CsPaPt2Sb2 [P-3m1] was studied in r²SCAN+rVV10, where its real part of the dielectric function at 633 nm equals 9.3 and its optical dielectric constant (imaginary part, 633 nm) equals 11.

Within r²SCAN, Cu1 La1 O1 Sb1 [P4/nmm] is found to have a real part of the dielectric function at 633 nm of 5.8 and an optical dielectric constant (imaginary part, 633 nm) of 1.7.

CaLaPd5As2 [P4/mmm] was studied in r²SCAN, where its real part of the dielectric function at 633 nm equals -2.2 and its optical dielectric constant (imaginary part, 633 nm) equals 16.

Mg4 Pd1 Rh1 Si2 [P-6m2] was studied in r²SCAN, where its real part of the dielectric function at 633 nm equals 2.4 and its optical dielectric constant (imaginary part, 633 nm) equals 19.

Within r²SCAN, Au6 Ga1 Sn2 [C2/m] is found to have a real part of the dielectric function at 633 nm of -15 and an optical dielectric constant (imaginary part, 633 nm) of 21.

Within r²SCAN, Ir1 Rh1 Se6 [P-1] is found to have a real part of the dielectric function at 633 nm of 14 and an optical dielectric constant (imaginary part, 633 nm) of 20.

Within r²SCAN, Cu1 Fe4 Pt5 [P4/mmm] is found to have a real part of the dielectric function at 633 nm of 0.01 and an optical dielectric constant (imaginary part, 633 nm) of 27.

Within r²SCAN, Hf3 N8 Y5 [R-3m] is found to have a real part of the dielectric function at 633 nm of -2.2 and an optical dielectric constant (imaginary part, 633 nm) of 0.73.

Within r²SCAN, Hf1 Rh4 V1 Zn2 [P4/mmm] is found to have a real part of the dielectric function at 633 nm of 7.2 and an optical dielectric constant (imaginary part, 633 nm) of 20.

Se1 Si1 Th1 [I4/mmm] was studied in r²SCAN, where its real part of the dielectric function at 633 nm equals 9.0 and its optical dielectric constant (imaginary part, 633 nm) equals 6.8.

In4 La6 Pt13 [Im-3m] was studied in r²SCAN, where its real part of the dielectric function at 633 nm equals -1.2 and its optical dielectric constant (imaginary part, 633 nm) equals 19.

Within r²SCAN, Sc5GeSe5 [C2/m] is found to have a real part of the dielectric function at 633 nm of 7.7 and an optical dielectric constant (imaginary part, 633 nm) of 7.2.

Ir2 Sc1 Zr3 [Pmc21] was studied in r²SCAN, where its real part of the dielectric function at 633 nm equals 4.5 and its optical dielectric constant (imaginary part, 633 nm) equals 19.

Within r²SCAN, Cu2 Mg2 Sr1 [C2/m] is found to have a real part of the dielectric function at 633 nm of -13 and an optical dielectric constant (imaginary part, 633 nm) of 7.1.

Within r²SCAN+rVV10, La5 Pd1 Se4 [I4/mmm] is found to have a real part of the dielectric function at 633 nm of 0.87 and an optical dielectric constant (imaginary part, 633 nm) of 4.4.

Within r²SCAN, As1 P3 S2 Sc6 [C2/m] is found to have a real part of the dielectric function at 633 nm of 7.0 and an optical dielectric constant (imaginary part, 633 nm) of 6.9.